Computed values

Task: estimate the r2SCAN+rVV10 result for an uncharged 180° domain wall in an SnS-type monolayer of SnSe (started between two rows, two walls per 10 cells) (remark: not checked against measurements; the wall may be at a saddle, and functionals differ widely).
Answer: σDW (negative if stripe domains are more stable) 46.54 meV/Å, wall width (from the steepest gradient between rows) 7.0 Å and maximum polar displacement within a domain as a fraction of the single-domain value 0.98